| compound | space group | system | theory | remark | surface energy [J/m²] |
|---|---|---|---|---|---|
| intermetallic Mg4ScRh5(1 1 0) slab | No. 123 | thickness t = 4.4 Å | DFT-PBEsol | - | 1.65 |
| intermetallic WRhPtNi(1 0 0) slab | No. 119 | thickness t = 3.8 Å | MACE-MPA-0 (machine-learned potential) | - | 2.33 |
| aluminum silicide Al5Si | No. 189 | (10-10) facet, thickness t = 16.9 Å | DFT-r2SCAN | - | 1.04 |
| SrScCuTe3 | P21/m | (010) surface, 6.3 Å film | r²SCAN+rVV10 | - | 0.78 |
| intermetallic TaCoNiAl(1 1 0) slab | No. 216 | thickness t = 6.3 Å | DFT-HSE06 | doubtful: it includes the strain energy of another functional's geometry | 2.07 |
| NbRb2O3F(1 0 0) slab | No. 107 | thickness t = 4.0 Å | DFT-HSE06 | - | 0.39 |
| Si2C | I-4m2 | (100) surface, 4.9 Å film | MACE-MPA-0 (machine-learned potential) | - | 1.67 |
| hafnium iridium silicide Hf2IrSi2 | No. 127 | (1 0 0) facet, thickness t = 6.2 Å | rev-vdW-DF2 | doubtful: it includes the strain energy of another functional's geometry | 2.30 |